Task: estimate the LDA result for a sheet of AuI in C2/m (1 layer).
Answer: electron affinity χ 3.1 eV

Q: What does HSE06 give for ZrPo in P6<sub>3</sub>/mmc?
A: The calculated band gap E<sub>g</sub> is 0.0 eV.

Q: What does r²SCAN give for Na incorporated on the Ca sublattice (NaCa) in Ni<sub>2</sub>YCaAs<sub>2</sub> in P-3m1 (sublattice concentration 1/4)?
A: The DOS within ~0.4 eV of E<sub>F</sub> is 0.534 states/eV per atom.

Q: What does PBEsol give for Ga substituting for Cd (site 3 of 8) in Cd4SSe3 in P3m1 (1 in 24) (remark: doubtful)?
A: The calculated largest E<sub>g</sub> near the Fermi energy is 0.298 eV.

Q: What does HSE06 give for Cd<sub>3</sub>BeSeTe<sub>3</sub> in Cm?
A: The G<sub>Hill</sub> is 17.81 GPa, the aggregate Young's modulus Y (VRH) is 47.16 GPa, the Poisson's ratio from the Hill-averaged bulk and shear moduli is 0.324, the speed of sound (longitudinal, polycrystalline) is 3.505 km/s, the isotropic aggregate V<sub>S</sub> is 1.790 km/s and the Debye temperature from elastic wave velocities is 191.8 K.

Q: What does PET-OMat-S (machine-learned potential) give for the Au<sub>6</sub>Pd<sub>5</sub>Cr (0 0 1) surface in Immm (slab thickness = 11.9 Å) (remark: not the ground state)?
A: The surface energy per unit area is 1.2 J/m².

Q: What does PBEsol give for the CuPd<sub>7</sub>P<sub>2</sub> (1 0 0) surface in I4/mmm (slab thickness = 7.8 Å)?
A: The calculated band gap E<sub>g</sub> is 0.0 eV.

Q: What does HSE06 give for PbCaSr<sub>2</sub>Se<sub>4</sub> in P2/m?
A: The calculated largest E<sub>g</sub> near the Fermi energy is 2.887 eV and the calculated E<sub>gap</sub> (HOMO-LUMO) is 2.887 eV.

Q: What does r²SCAN give for Cu substituting for Pd (site 2 of 3) in Y2Pd4GaSn3 in C222 (1 in 12)?
A: The length of lattice vector a is 6.186 angstrom, the lattice parameter b is 6.162 angstrom, the c is 10.85 angstrom, the ⟨d⟩ from the doped site to its 4 NNs is 2.584 angstrom and the ΔV/V (per-atom volumes) is -0.412 %.

Task: estimate the HSE06 result for a neutral Zn-site vacancy (VZn) in ZnPd<sub>4</sub>La in Cmmm (simulation box of 36 atoms).
Answer: DOS within ~0.4 eV of E<sub>F</sub> 0.277 states/eV per atom

Q: What does HSE06 give for GaIrSc in P-62m?
A: The DOS within ~0.2 eV of E<sub>F</sub> is 0.502 states/eV per atom.

Q: What does PBEsol give for Ga incorporated on the Si sublattice (GaSi) in CoWGe<sub>2</sub>Si<sub>2</sub> in P4/mmm (25% Ga doping)?
A: The DOS within ~0.4 eV of E<sub>F</sub> is 0.286 states/eV per atom.

Q: What does HSE06 give for the LaK<sub>3</sub>Br<sub>6</sub> (11-20) surface in R-3 (slab thickness = 12.4 Å)?
A: The surface energy per unit area is 0.2 J/m².

Q: What does PBEsol give for Sn<sub>2</sub>NiPt in P4mm?
A: The DOS within ~0.4 eV of E<sub>F</sub> is 0.365 states/eV per atom.

Q: What does LDA give for the (11-20) surface of Ga4BP4Sb in R3m (7.6 Å film)?
A: The calculated min. direct gap is 0.678 eV.

Q: What does r²SCAN give for Li incorporated on the In sublattice (LiIn) in thortveitite-type In<sub>2</sub>Si<sub>2</sub>O<sub>7</sub> (sublattice concentration 1/6)?
A: The substitution energy is 4.6 eV.